First-principles data

PBEsol on HSE06 geometries gives a Co substitutional on Ti (Co_Ti) in rutile titanium(IV) oxide (No. 136) (charge 0, spin 1/2, about C1 symmetry, nucleus: Co with 6 O at 1.85 to 1.91 Å, part of the defect and with the most spin) (remark: not checked against measurements; a lower, rearranged state exists) a CQ(⁵⁹Co) of -100 MHz.
r²SCAN on HSE06 geometries predicts that a Co substitutional on Hf (Co_Hf) in hafnium(IV) silicate (No. 141) (charge +1, spin 3, about C1 symmetry, nucleus: Co with 5 O at 1.93 to 2.13 Å, part of the defect and with the most spin) (remark: not checked against measurements; a lower, rearranged state exists; the ground state is unsure) has a CQ(⁵⁹Co) of 132 MHz.